crystal, symmetry, functional, result
Co2N5TaZr2, Pc, DFT-r2SCAN, crystallographic density Dx 8.14 g/cm^3; energy of cohesion 6.26 eV per atom
CoSbO3, P21/c, r2SCAN+U+rVV10, crystallographic density Dx 6.28 g/cm^3; E_compound − E_competing phases 67 meV per atom